Simulation summary

HNMe2 adsorbed on Ru(0001), with a quarter layer of O in hcp hollows (2×2), coverage 0.99 per nm², intact | rev-vdW-DF2 | shortest N-Ru bond length between adsorbate and surface 2.30 Å
N2H4/RuAl(110), clean surface, coverage 1.00 per nm², intact | r2SCAN+rVV10 | shortest N-Ru bond length between adsorbate and surface 2.21 Å | largest Δd(N-N) on adsorption 0.045 Å | largest change in N-H bond length on adsorption 0.006 Å
pyridine adsorbed on bare RuO2(110), coverage 0.85 per nm², intact | rev-vdW-DF2 | shortest N-Ru bond length between adsorbate and surface 2.13 Å